Calculated properties

## scandium trialuminide (Al3Sc) (No. 221), substitutional Zr on the Sc site
DFT (PBEsol) results
remark: not checked against measurements
E_f − E_f,min for Zr sites, Al-rich limit bounded by zero native defect formation energy: 0.00 eV
E_f − E_f,min for Zr sites, Sc-rich limit bounded by zero native defect formation energy: 0.00 eV
ΔEf relative to the most stable Zr site (midpoint chemical potentials): 0.00 eV